At the PW6B95-D3(BJ)//ωB97X-D3(BJ) level, the gas-phase protolysis TiBr3Cl + HCl → TiBr2Cl2 + HBr (remark: the same calculation in ωB97M-V missed its lab check on transition metals' reaction enthalpies) shows a ΔrH(298 K) of 1.6 kJ/mol.
According to RPBE//rev-vdW-DF2, SiHCl₃* → SiCl₃* + H* on Si-terminated IrSi(011) (b < a < c) with 7.6 Cl nm⁻² preadsorbed (surface cell area 1.57 nm²) (remark: the layer rearranges into a higher form than its reference, and a lower one may exist; the reactant is unbound in this method, so this means little) has an activation energy from the adsorbed reactant of 2.78 eV.
According to harmonic transition-state theory on RPBE//rev-vdW-DF2, the elementary step H₂* → 2H* on Ir(111) with an I precoverage of 5.8 × 10¹⁴ atoms/cm² (surface cell area 1.03 nm²) (remark: no saddle, as the path falls straight to the products) has a base-10 logarithm of the per-site reverse rate constant in s⁻¹ at 300 °C and unit coverages of 6.3 and a log10 of the reactive sticking coefficient at 300 °C, neglecting site blocking by the layer of -3.6.
According to HSE06 ΔSCF on r²SCAN geometries, an In atom (with a share of the trapped electrons; neighbours O at 2.12, 2.14, 2.30 and 2.37 Å; nearest metal In at 2.87 Å; 1.69 Å from the defect) at an O vacancy with one H 4.0 Å away (charge -1; as H on metal; the missing O was bonded to 2 In and 2 Zn; the metals nearest to the vacant site are In at 1.3 Å, In at 1.7 Å, In at 2.8 Å, Zn at 3.8 Å and Ga at 3.8 Å) in amorphous oxide with a metal composition of In:Ga:Zn = 3:1:2 (remark: not checked against measurements; a learned potential made the glass; metals trap two of the electrons, and in HSE06 such forms are almost never as stable as charge +1; without the cell's charged background, about 0.2 eV higher per unit of positive charge) has a core-electron binding energy shift ΔCEBE of In 3d from the In mean in the defect-free film of -0.38 eV.
At the r²SCAN level, B trapped at a vacancy of Ta in Ta2AlC (space group P63/mmc) (remark: not checked against measurements; the lowest interstitial has a host atom off its site, which may take a high barrier to reach; in the undisturbed crystal it would dissolve less, bind to vacancies more strongly and perhaps move faster; a site further from the vacancy may bind it more) shows a log₁₀ cv for 50% B trapping at 100 °C (cv in vacancies per host atom) of -2.1, a log₁₀ cv for 50% B trapping at 400 °C (cv in vacancies per host atom) of -1.8 and a log₁₀ cv for 50% B trapping at 800 °C (cv in vacancies per host atom) of -1.6.
According to r²SCAN, an O atom (bonded to 3 In and 1 Zn; 3.98 Å from the defect) at an O vacancy (charge +2; the missing O was bonded to 1 In and 2 Zn; nearest metals Zn at 2.0 Å, In at 2.1 Å, Zn at 2.4 Å, Zn at 3.4 Å and Zn at 3.4 Å) in amorphous In-Zn oxide (In:Zn = 1:1) (remark: not checked against measurements; a learned potential made the glass; includes a lasting rearrangement of the glass; without the cell's charged background, about 0.2 eV higher per unit of positive charge; with the core hole its sign may differ) has an O 1s binding energy shift in the initial-state approximation, relative to the O mean in the pristine film of 0.01 eV and an initial-state O 1s core-level shift (CLS) from the same atom's binding energy in the pristine structure of 0.09 eV.
At the r²SCAN with HSE06 band edges level, the Ru(Si) defect in hafnon (HfSiO₄) (remark: less sure for a partly filled d or f shell; the host's gap may be too narrow) shows a transition level ε(1+/2+) measured from the VBM of 1.64 eV and a transition level ε(1+/2+) measured down from the CBM of 5.60 eV.
At the r²SCAN level, the Hᵢ–W(Hf) pair in ordered Hf₀.₅Zr₀.₅O₂ (space group Pc) (M_tot = 0 μ_B at q = +3, M_tot = 1 μ_B at q = +2) (remark: the pair isn't bound at some charges; such barriers missed their lab check, and real ones can be far lower) shows a Marcus barrier height for electron trapping at the defect with charge +3 of 0.48 eV.
At the LAK with a full core hole on r²SCAN geometries level, an O atom (neighbours Ga at 1.84 Å (which has 3 O), Zn at 1.86 Å (3 O), Zn at 1.93 Å (4 O); 2.34 Å from the defect) at an O vacancy (charge 0; the missing O was bonded to 2 Ga and 1 Zn; nearest metals Ga at 1.5 Å, Ga at 1.6 Å, Zn at 2.4 Å, Zn at 3.1 Å and Ga at 3.2 Å) in gallium zinc oxide (amorphous, 2 Ga per 1 Zn) (broadened by 1 eV, energy scale aligned to the experimental peak of ZnO) (remark: not checked against measurements; a learned potential made the glass) shows an absolute height of the 1st of 4 peaks in the oxygen K-edge absorption spectrum of 0.80 Mb, a σ_peak (O K-edge, 2nd of 4 peaks) of 0.86 Mb, a peak absorption cross section σ_peak at the oxygen K edge (3rd peak out of 4) of 0.88 Mb and an absolute height of the 4th of 4 oxygen K-edge XAS peaks of 0.49 Mb.
According to LAK on r²SCAN geometries, an In atom (neighbours O at 2.06, 2.08, 2.12, 2.16 and 2.24 Å; nearest metal Ga at 3.13 Å; 4.81 Å from the defect) at an O vacancy holding one H (charge 0; as H on metal; the missing O was bonded to 1 In, 1 Ga and 2 Zn; nearest metals Ga at 2.0 Å, In at 2.1 Å, Zn at 2.1 Å, Ga at 2.9 Å and Zn at 3.3 Å) in amorphous InGaZnO₄ quenched at 3 K/ps (remark: not checked against measurements; a learned potential made the glass; the isotropic part lacks core polarization; this form is never the stable one in HSE06) has an isotropic hyperfine constant A_iso of ¹¹⁵In of 26.5 MHz, a ¹¹⁵In A-tensor principal value (smallest by absolute value) of 24.7 MHz, a ¹¹⁵In A-tensor principal value (middle by absolute value) of 25.0 MHz and a ¹¹⁵In A-tensor principal value (largest by absolute value) of 29.8 MHz.
According to harmonic transition-state theory on RPBE//rev-vdW-DF2, TaCl* → Ta* + Cl* bond scission on Si-terminated TaSi₂ (10-12) pre-covered with 5.2 Cl nm⁻² (surface cell area 1.53 nm²) (remark: the surface itself rearranges; the barrier may be too high, as the path starts above the reactants' lowest state; the saddle has no imaginary mode on a rigid slab; the layer rearranges into a higher form than its reference, and a lower one may exist; the barrier may be too low, as DFT didn't follow the whole path) has a base-10 logarithm of the per-site reverse rate constant in s⁻¹ at 300 °C and unit coverages of -6.4.
According to rev-vdW-DF2, an ordered monolayer of the carboxylic acid C13H26O2 (R-COOH → RCOO* + ½ H2, R = dodecyl) on clean RuAl(110) surface (surface density 5.32 molecules per nm², 2 in each cell) (remark: r2SCAN+rVV10's magnetism here may be an artefact) has a number of gauche dihedrals in the tail chains of 0 per cell, an average number of bonds to the surface of 2 per molecule, an O–Al adsorption bond length (O of the molecule, Al of the surface) of 1.88 Å and an avg. bond length, adsorbate O to substrate Ru of 2.12 Å.
At the r²SCAN+rVV10 level, the reaction Ga-O + HF → Ga-F + H-O of one molecule with one Ga-O bond in non-crystalline Ga₂O₃ (local geometry of one bond selected for a low transition state: length 1.84 Å, Ga–O–Ga angles involving it 94° and 118°, 4 O nearest neighbours at the attacked Ga, 3 Ga at the leaving O) (remark: not checked against measurements; a learned potential made the glass; the search is unsure in glasses with a metal) shows a reactant complex energy with respect to the isolated molecule and the empty glass of -0.52 eV.
At the r²SCAN+rVV10 level, indium-doped HfO₂ in the polar Pca2_1 phase, In on 6.25% of cation sites with compensating V_O on 1.56% of O sites ((111) layer under equibiaxial strain of 0%, one Hf₃₀In₂O₆₃ special quasi-random cell, domain-wall-free switching through Pbcm with oxygen displaced across the cation layers) shows a transition-state cell volume normalized per cation site of 32.95 Å³ and a calculated band gap (at the transition state) of 3.92 eV.
According to a mean-field microkinetic model on r²SCAN+rVV10//rev-vdW-DF2 (worse than guessing on published processes), thermal ALD of CuAl2 on Al/Cu-terminated θ-CuAl2(101) from [Cu(Me-amd)]2, then Al(N(CH3)2)3, then H2 (doses: 10 Pa for 2 s then 100 Pa for 10 s then 100 Pa for 10 s, with 5 s purges, Me-amd: N,N'-dimethylacetamidinate) (remark: this model missed its lab check; growth from the precursor alone may be false; the precursor already loosens a ligand as it lands; the model has no sink for the precursor's carbon, so any that stays limits growth; saturation is unsure, as dense layers rebuild the surface; self-limited growth, off the film's composition, with solid C favoured) has a net Al growth per cycle at 100 °C of 0.00 atoms/nm² and a net Cu growth per cycle at 100 °C of 1.0 atoms/nm².
According to HISS, interstitial carbon near the 4H-SiC(11-20)/SiO₂ interface (6.3 Å into 4H-SiC from interface 2, bonded to 1 C + 2 Si at charge +2 and to 1 C + 3 Si at charge -2) (remark: one site in one model; the same calculation in HSE06 missed its lab check) has an effective correlation energy U_eff at charge state +1 of 0.76 eV, an effective correlation energy U_eff at charge state 0 of 1.06 eV and an effective correlation energy U_eff at charge state -1 of 0.38 eV.
According to HSE06 at r²SCAN's lattice, the Hᵢ–B(Be) pair in alpha-BeO (charge 0, Cs symmetry, local vibrational mode: the 2nd highest of 3, a bend or wag of H across its bond to B) has a harmonic vibrational wavenumber of 1833 cm^-1.
According to DD-PBE0 on HSE06 geometries, the Cr(Zr) defect in baddeleyite (ZrO₂) (charge -1, spin 3/2, about C1 symmetry, nucleus: O with 1 Cr at 1.94 Å and 2 Zr at 2.05 to 2.07 Å, 1.94 Å from the atom with the most spin) has an a_iso(¹⁷O) of 2.28 MHz, an anisotropic ¹⁷O hyperfine coupling constant b (A∥ = a + 2b) of 2.04 MHz, an eQV_zz/h at the ¹⁷O nucleus of -1.96 MHz and a local spin population from Voronoi analysis of 0.008 electrons.
According to PBEsol ΔSCF on r²SCAN+rVV10 geometries, a C atom (bonded to 2 H, C and Al; one of 2 alike) of intact adsorbed AlEt3 on clean GaAs(110) (0.74 nm⁻² coverage) (remark: its lab check passed, but had no case like this; partly dissociated, with a bond stretched by over 18%) has an EB(C 1s) (adsorbate-free surface E_vac = 0, calibrated to one experimental line) of 288.61 eV.
At the r²SCAN level, interstitial Cu near the interface of amorphous HfO2 on amorphous In3GaZn2O8 (0.5 Å into the amorphous In3GaZn2O8 from interface 2, bonded to 4 O + 1 Zn at charge +3, bonded to 2 O + 1 Zn at charge +1, Fermi level at the VBM of amorphous In3GaZn2O8, against fcc Cu) (remark: one site in one model; includes a wider rearrangement of the stack; not checked against measurements) shows an E_f (q = +2) of -1.82 eV and an E_f (q = +1) of -0.43 eV.
At the r²SCAN level, O on P's site next to interstitial H in zinc-blende GaP (space group F-43m) (charge 0, C3v symmetry, local vibrational mode: the highest of 4, mainly a stretch of Ga-H) (remark: the cell may be too small) shows a proportion of the vibrational mode's kinetic energy localised on the hydrogen of the defect of 0.99 and an angle between ⟨111⟩ and the displacement of the defect H atom of 0 degrees.
According to HSE06-D3(BJ)//r²SCAN+rVV10, the reaction N-Ti(NMe2)3* + NH3 + NH3 → N-Ti(NH2)(NMe2)2* + HNMe2 + NH3 (co-reactant's ligand exchange; following N-H* + Ti(NMe2)4 → N-Ti(NMe2)3* + HNMe2; the grafted Ti is bonded to one NH of the surface) on (0001) face of β-Si₃N₄ bearing 6.0 NH₂ and 6.0 NH per 100 Å² (1.50 nm² supercell) (remark: r2SCAN+rVV10 missed its lab check on barriers) has an Ea (from the adsorbed state) of 1.01 eV, an ETS relative to the separated reactants of 0.39 eV, a backward activation energy from the adsorbed product complex of 0.60 eV and an overall kinetic barrier (largest E_later − E_earlier over all pairs of states, counting desorption) of 1.01 eV.
At the LDA level, Ruddlesden-Popper-type Ba₅Ti₄O₁₃ (unstressed) (remark: not checked against measurements) shows a reaction energy from 4 perovskite BaTiO₃ and 1 rock-salt BaO of -417.0 meV per formula unit.
At the r²SCAN level, the 11 O atoms (those within 4 Å of the defect) at interstitial H (charge -1; as H on metal; nearest metals Ga at 1.6 Å, Zn at 2.1 Å, Ga at 2.9 Å, Zn at 3.0 Å and Zn at 3.3 Å) in gallium zinc oxide (amorphous, 1 Ga per 1 Zn) (remark: not checked against measurements; a learned potential made the glass; usually not the lowest form at this charge; without the cell's charged background, about 0.2 eV higher per unit of positive charge) shows a site-averaged initial-state O 1s CLBE shift relative to the same sites without the defect of -0.17 eV.